First-principles data

According to PBEsol, a (10-10)-oriented surface of YPtSn intermetallic (P-62m, no. 189) (6.4 Å slab) has a surface energy of 1.45 J m⁻².
According to HSE06, the ordered PdIn0.5Ga0.5(110) surface (P4/mmm, no. 123) (6.5 Å slab) (remark: doubtful: it includes the strain energy of another functional's geometry) has a surface energy of 0.99 J m⁻².
According to HSE12, a (001)-oriented surface of MgAgF4 (magnesium silver fluoride) (P2_1/c, no. 14) (5.4 Å slab) (remark: doubtful: it includes the strain energy of another functional's geometry) has a surface energy of 0.44 J m⁻².
According to r2SCAN, the TaNb4Se2S2(001) surface (C2/m, no. 12) (13.9 Å slab) has a surface energy of 0.76 J m⁻².
According to r2SCAN, the (100) surface of Pb4SnSe5 (Immm) (6.4 Å film) has a surface energy of 0.56 J m⁻².
At the PBEsol level, a (010)-oriented surface of HfZrVN3 (hafnium zirconium vanadium nitride) (Imm2, no. 44) (8.9 Å slab) shows a surface energy of 1.51 J m⁻².
At the HSE06 level, the (11-20) surface of FrYO2 (P63/mmc) (5.3 Å film) shows a surface energy of 0.69 J m⁻².
According to PET-MAD-S 1.6 (machine-learned potential), a (110)-oriented surface of Ba2Ca3Ag2 intermetallic (C2/m, no. 12) (8.4 Å slab) has a surface energy of 0.55 J m⁻².
At the OFR2 level, the (100) surface of La5P4Sb (C2/m) (12.4 Å film) (remark: doubtful: it includes the strain energy of another functional's geometry) shows a surface energy of 1.42 J m⁻².
According to HSE06, a (110)-oriented surface of linzhiite (iron disilicide) (7.6 Å slab) (remark: doubtful: it includes the strain energy of another functional's geometry) has a surface energy of 2.17 J m⁻².
According to MEAM (force field), a (110)-oriented surface of FePt5 intermetallic (P4/mmm, no. 123) (3.9 Å slab) has a surface energy of 2.39 J m⁻².
According to GAM, the (010) surface of CuGe2P3 (Cc) (5.7 Å film) (remark: doubtful: it includes the strain energy of another functional's geometry) has a surface energy of 0.70 J m⁻².
At the rev-vdW-DF2 level, a (100)-oriented surface of Zr4RhGe (zirconium rhodium germanide) (I422, no. 97) (13.1 Å slab) (remark: doubtful: it includes the strain energy of another functional's geometry) shows a surface energy of 2.16 J m⁻².
At the r2SCAN level, a (110)-oriented surface of BaHfWN4 (barium hafnium tungsten nitride) (P2_1/m, no. 11) (7.9 Å slab) shows a surface energy of 0.91 J m⁻².
At the HSE06 level, the (11-20) surface of BeZn3S2Se2 (R3m) (7.6 Å film) shows a surface energy of 0.39 J m⁻².
According to r2SCAN, the (001) surface of AuInTe2 (I-42m) (20.7 Å film) has a surface energy of 0.09 J m⁻².
According to HSE06, a (001)-oriented surface of TaSi (tantalum silicide) (P2_13, no. 198) (7.5 Å slab) (remark: doubtful: it includes the strain energy of another functional's geometry) has a surface energy of 2.44 J m⁻².
At the PBEsol level, a (100)-oriented surface of GdOs2Si2 (gadolinium osmium silicide) (I4/mmm, no. 139) (8.3 Å slab) shows a surface energy of 2.58 J m⁻².
According to r2SCAN, the NbSiC2(100) surface (Pmn2_1, no. 31) (7.9 Å slab) has a surface energy of 1.94 J m⁻².
At the mBEEF level, a (10-11)-oriented surface of Ir4Rh intermetallic (R-3m, no. 166) (4.7 Å slab) (remark: doubtful: it includes the strain energy of another functional's geometry) shows a surface energy of 2.97 J m⁻².
At the HISS level, a (10-10)-oriented surface of IrRh2NiAl4 intermetallic (R-3m, no. 166) (4.8 Å slab) (remark: doubtful: it includes the strain energy of another functional's geometry) shows a surface energy of 2.32 J m⁻².
According to PBEsol, a (110)-oriented surface of Co3Pt4Cu intermetallic (P4/mmm, no. 123) (3.8 Å slab) has a surface energy of 2.44 J m⁻².
According to r2SCAN+D3(BJ)-ATM, the MgCd4S3Te2(100) surface (I-4m2, no. 119) (4.3 Å slab) has a surface energy of 0.42 J m⁻².
At the HISS+SOC level, a (101)-oriented surface of PtCuGa4 intermetallic (P4/mmm, no. 123) (13.5 Å slab) (remark: doubtful: it includes the strain energy of another functional's geometry) shows a surface energy of 1.05 J m⁻².
According to HSEsol, the (11-20) surface of Ba2SeTe (R-3m) (19.0 Å film) (remark: doubtful: it includes the strain energy of another functional's geometry) has a surface energy of 0.60 J m⁻².
At the PBEsol level, a (11-20)-oriented surface of LaPtPdIn intermetallic (R3m, no. 160) (4.6 Å slab) shows a surface energy of 1.13 J m⁻².
At the LDA level, the AgSbSe3(100) surface (C2/m, no. 12) (6.8 Å slab) (remark: doubtful: it includes the strain energy of another functional's geometry) shows a surface energy of 0.26 J m⁻².
At the PBEsol level, a (010)-oriented surface of Fe3Pt2Ni intermetallic (C2/m, no. 12) (7.9 Å slab) shows a surface energy of 2.42 J m⁻².
According to HSE06, the CsAcSSe(11-20) surface (R3m, no. 160) (8.9 Å slab) has a surface energy of 0.50 J m⁻².
According to PBEsol, a (101)-oriented surface of Sc2Sb (scandium antimonide) (P4/nmm, no. 129) (3.7 Å slab) has a surface energy of 1.54 J m⁻².
At the PBEsol level, a (100)-oriented surface of Cs3AgF4 (cesium silver fluoride) (Immm, no. 71) (4.0 Å slab) shows a surface energy of 0.15 J m⁻².
According to HISS, a (001)-oriented surface of Hf2CuSi4 (hafnium copper silicide) (Cmcm, no. 63) (3.6 Å slab) (remark: doubtful: it includes the strain energy of another functional's geometry) has a surface energy of 1.87 J m⁻².